{"compound": "monoclinic TlGaS2", "method": "HSEsol", "volume per atom [Å³ per atom]": 24.5}
{"compound": "Ba2SrV2O8", "space_group": "R-3m", "system": "compare: mixture", "method": "LDA against the same mixture", "LDA energy relative to the mixture of competing phases [meV/atom]": 18}
{"compound": "Co2InSe4", "space_group": "P-42m", "method": "r²SCAN", "degree of spin polarisation of a current flowing in the best direction [%]": 0.0, "maximum altermagnetic spin splitting [eV]": 0.00, "average altermagnetic spin splitting [eV]": 0.000, "energy gain of the most stable altermagnetic configuration over the lowest non-altermagnetic one [meV per magnetic atom]": -5.1}
{"compound": "Re3SiAs6", "space_group": "Fmm2", "method": "r2SCAN+rVV10", "crystallographic density D_x [g/cm3]": 10.46, "cohesive energy per atom [eV/atom]": 4.91}
{"compound": "Mn2Pt3(CN)6", "space_group": "R-3", "method": "GGA-PBEsol", "total magnetic moment per atom [μ_B/atom]": 0.00}
{"compound": "Na2S", "space_group": "P6_3/mmc", "method": "r2SCAN+rVV10", "crystallographic density D_x [g/cm3]": 2.19, "formation energy with respect to competing phases [meV/atom]": 86, "cohesive energy per atom [eV/atom]": 2.97, "measured": "Na2S (Fm-3m): density 1.86 g/cm³ (printed as specific gravity), cohesive energy 208 kcal/mol (298 K)"}
{"compound": "Rh2VSn", "space_group": "I4/mmm", "method": "r²SCAN", "bulk elastic modulus [GPa]": 192}
{"compound": "LiAgV2Cl6", "space_group": "R3", "method": "r2SCAN+U", "total magnetic moment per atom [μ_B/atom]": 0.00}
{"compound": "RbBaAlF6", "space_group": "F-43m", "method": "r²SCAN", "total magnetic moment per atom [μ_B/atom]": 0.00}
{"compound": "TaRuOs", "space_group": "Pnma", "method": "GGA-PBE", "E_f [eV/atom]": -0.21}
{"compound": "Ti6AlGe", "space_group": "Amm2", "method": "r²SCAN", "theoretical energy gap [eV]": 0.00}
{"compound": "BaBeSi2O6", "space_group": "P1", "method": "r²SCAN", "crystallographic density D_x [g/cm3]": 4.06, "formation energy with respect to competing phases [meV/atom]": 68, "cohesive energy per atom [eV/atom]": 6.32}